First-principles data

Q: What does HSE06 on r²SCAN geometries give for an In atom (with a share of the trapped electrons; neighbours O at 2.12, 2.14, 2.15 and 2.21 Å; nearest metal In at 2.90 Å; 1.83 Å from the defect) at an O vacancy (charge 0; the missing O was bonded to 2 In and 1 Ga; nearest metals In at 1.7 Å, In at 1.8 Å, Ga at 2.2 Å, In at 3.6 Å and Zn at 3.8 Å) in amorphous In-Ga-Zn-O (In:Ga:Zn = 10:1:1) (remark: such values missed their lab check, which had only other elements; a learned potential made the glass; it may ionize in a larger cell)?
A: The ¹¹⁵In quadrupolar coupling constant C_Q is 173 MHz and the η (EFG) is 0.54.

Task: estimate the HSE06-D3//r²SCAN+rVV10 result for HfCp(NMe2)3 adsorbed on chlorinated monoclinic HfO2(-111), with 2.3 terminal Cl and 6.9 bridging Cl per nm² (coverage 0.76 per nm², intact) (remark: not checked against measurements).
Answer: adsorption energy E_ads (negative = exothermic) -0.92 eV